Simulation summary

| Compound | Symmetry | Functional | Result |
|---|---|---|---|
| KNaSrHgSbAs | Pmc21 | HSE06 with spin-orbit coupling | linear-in-k spin-splitting parameter of the conduction band edge from HSE06 1.09 eV Å; overall single-axis fraction of the CBM spin texture (HSE06) 77 %; direct–fundamental bandgap difference ΔE_g in HSE06 with SOC 0.00 eV; overall uniaxial spin fraction at the valence band maximum in HSE06 93 %; HSE06 VBM valley splitting 0.000 meV |
| Al2GeTe | I-42d | HSE06 with spin-orbit coupling | linear-in-k spin-splitting parameter of the conduction band edge from HSE06 0.01 eV Å; HSE06 Rashba fraction of the CBM spin texture 0.00 %; HSE06 VBM valley splitting 0.000 meV; direct–fundamental bandgap difference ΔE_g in HSE06 with SOC 0.00 eV |